DFT-HSE06 run on AuIn8 (space group I4/mmm), (100) surface, 19.6 Å film (remark: doubtful: it includes the strain energy of another functional's geometry) finished: surface energy γ = 0.4 J m⁻²
DFT-HSE06 run on (0 1 0)-oriented I5Na4Tl surface (space group Immm), 9.9 Å slab finished: surface energy γ = 0.1 J m⁻²
DFT-HSE06 run on Mo2Rh2Pt5 (space group C2/m), (100) surface, 16.5 Å film (remark: doubtful: it includes the strain energy of another functional's geometry) finished: surface energy γ = 2.3 J m⁻²
DFT-HSE06 run on (0 1 0)-oriented Cu4La3Ru2 surface (space group C2/m), 6.3 Å slab (remark: doubtful: it includes the strain energy of another functional's geometry) finished: surface energy γ = 1.0 J m⁻²
DFT-r2SCAN run on (10-10)-oriented RhYZn surface (space group P-62m), 12.2 Å slab finished: surface energy γ = 1.4 J m⁻²
mBEEF run on (10-10)-oriented AgAlLa4Zn2 surface (space group R-3m), 6.1 Å slab (remark: doubtful: it includes the strain energy of another functional's geometry) finished: surface energy γ = 0.8 J m⁻²
optB88-vdW run on BaPt4Si4 (space group I4/m), (001) surface, 6.9 Å film (remark: doubtful: it includes the strain energy of another functional's geometry) finished: surface energy γ = 1.1 J m⁻²
SevenNet-l3i5 (machine-learned potential) run on (1 0 0)-oriented GeY surface (space group Pnma), 7.9 Å slab finished: surface energy γ = 1.1 J m⁻²
HSE12 run on (1 0 0)-oriented ordered Hg0.6Zn0.4Te surface (space group Imm2), 6.7 Å slab (remark: doubtful: it includes the strain energy of another functional's geometry) finished: surface energy γ = 0.2 J m⁻²
DFT-HSE06 run on (10-11)-oriented As2BaNa4 surface (space group R-3m), 12.8 Å slab finished: surface energy γ = 0.4 J m⁻²
SevenNet-0 (machine-learned potential) run on Ru2PtNi (space group R3m), (11-20) surface, 5.3 Å film finished: surface energy γ = 2.4 J m⁻²
PET-OMat-S (machine-learned potential) run on (1 1 1)-oriented Cl6ReTl2 surface (space group Fm-3m), 11.2 Å slab (remark: not the ground state) finished: surface energy γ = 0.0 J m⁻²